First-principles data

We ran PBEsol on Zr_Ti (site 1 of 2) in Ti₂AlC (R3m) (1 out of 14) and found that its density of states within about 0.4 eV of the Fermi level is 0.450 states/eV per atom.